We ran HSE06 on polar orthorhombic (Pca21) HfO2 with Sc on 12.5% of the cation sites and Mo on 6.25% of the cation sites (fully relaxed Hf26Sc4Mo2O64 supercell, one special quasi-random structure) (remark: not checked against measurements) and found that its BH is 171 GPa and its Hill-averaged shear modulus is 99 GPa.

When tetragonal (P42/nmc) ZrO2 with Sc on 12.5% of the cation sites and Mo on 6.25% of the cation sites (stress-free, one quasi-random Zr26Sc4Mo2O64 cell) is calculated with r2SCAN+rVV10 (remark: not checked against measurements), the BH is 186 GPa and the Hill-averaged shear modulus is 67 GPa.

We ran HSE06 on polar orthorhombic (Pca21) ZrO2 with Tb on 18.8% of the cation sites and compensating vacancies on 4.69% of the O sites (stress-free, one quasi-random Zr26Tb6O61 cell) (remark: not checked against measurements; the polar phase is strongly distorted; a more distorted form of the stress-free polar phase is lower) and found that its BH is 188 GPa and its Hill-averaged shear modulus is 81 GPa.

We ran r²SCAN on polar orthorhombic (Pca21) Hf0.75Zr0.25O2 with Ge on 6.25% of the cation sites (stress-free, one quasi-random Hf23Zr7Ge2O64 cell) (remark: not checked against measurements; uncertain, as one strain is very soft) and found that its BH is 183 GPa and its Hill-averaged shear modulus is 94 GPa.